Calculated properties

| Compound | Space group | System | Theory | Remark | Magnetic moment per atom [μB per atom] |
|---|---|---|---|---|---|
| MnNiSn | P63/mmc, no. 194 | (11-20) slab, 8.6 Å film | PBEsol | - | 1.20 |
| Co3Ni2O8 | C2/m, no. 12 | - | PBEsol | - | 0.37 |
| Cr2Rh3Pt4 | C2/m, no. 12 | (001) slab, 15.3 Å film | LDA | not the ground state | 0.35 |
| YFe6Si6 | P6/mmm, no. 191 | (10-11) slab, 11.1 Å film | r2SCAN+rVV10 | - | 0.99 |